We ran HSE06 (relaxed in HSE06) on one F atom replacing one O atom in a-InGaZnO₄ at a reduced density of 5.24 g/cm³ (at an O site originally bonded to Ga at 1.80 Å, Ga at 1.87 Å, Zn at 1.95 Å) (remark: a learned potential made the glass; not checked against measurements; one site in one model; may include the glass's own relaxation) and found that its Fermi level, counted upwards from the conduction band minimum, at which the ion takes two electrons and parts into a neutral O vacancy and a distant ion (charge +1) is 0.27 eV.